Simulation summary

Ag2HfMoF12 (Cmmm), -2% uniaxial strain along [010] / PBE0 (remark: doubtful: the step to a band edge, which was taken from another method's bands, may not hold here) / calculated lowest direct bandgap: 1.387 eV
magnesium aluminate spinel, pressure: 1.5 GPa / LDA / calculated lowest direct bandgap: 5.355 eV
TiReS4 (P-6m2), on the lattice of WReS4 / r²SCAN+D3(BJ) / density of states within about 0.2 eV of the Fermi energy: 0.495 states/eV per atom / electron spin polarization in an energy window around E_F: 56.94 % / max. atomic spin moment m_s: 0.428 μ_B
Cr6PGe5 (R32) / PBE / density of states within about 0.4 eV of the Fermi energy: 0.827 states/eV per atom
Hf2Zr3N5 (R-3m), -1.5% (0001) biaxial strain / PBE / average volume per atom: 11.7 A^3/atom
PbGe (P63/mmc), at 4.5 GPa / LDA / average volume per atom: 23.2 A^3/atom
Ti2TaNbRu4 (P4/mmm), +0.8% biaxial strain in the (001) plane / PET-MAD-S 1.6 (machine-learned potential) / average volume per atom: 15.4 A^3/atom
Pd (palladium) / PBE / compression modulus: 172 GPa; vs experiment: bulk modulus = 180.8 GPa (298 K, isothermal)